DFT results

[PET-MAD-S 1.6+D3(BJ) (machine-learned potential)] MgZnO2 (P3m1): energy relative to the Cmmm phase (form 1) = -37.65 meV/atom